Task: estimate the DFT-r2SCAN result for Nb on Si's site in 4H-SiC [P63mc] (4H polytype, quasi-cubic (k) Si site, neutral, 1 unpaired electron) (remark: rough, as its electronic state depends on the k-points; the force constants are rough).
Answer: Nb self-force constant along the softest principal axis 16.7 eV/Å², middle eigenvalue of the on-site force-constant matrix of Nb 18.4 eV/Å² and Nb self-force constant along the stiffest principal axis 30.7 eV/Å²